Computed values

compound, space group, method, result
MgBaF₆, "C2/m, no. 12", r2SCAN + SOC, magnetocrystalline anisotropy coefficient 0.033 MJ/m³; E_MCA 0.0061 meV per magnetic atom; spin part of the magnetisation 0.20 T
LaCs₃I₆, "P4₂/m, no. 84", r2SCAN+rVV10 shifted to the HSE06 gap, refractive index for 589 nm light polarised normal to the c axis 1.96; refractive index n in the crystallographic c direction at λ = 589 nm 1.95
C₂₄H₂₆N₄S₂, "P1̄, no. 2", r2SCAN+rVV10, avg. Bader vol. (C) 9.3 Å^3; avg. Bader vol. (H) 6.6 Å^3; avg. Bader vol. (N) 15.7 Å^3; avg. Bader vol. (S) 24.4 Å^3
MnTaO5, Pnma, r2SCAN+U shifted to the HSE06 gap, index of refraction along a at a wavelength of 589 nm 2.31; refractive index along the b axis at 589 nm 2.37; refractive index n in the crystallographic c direction at λ = 589 nm 2.29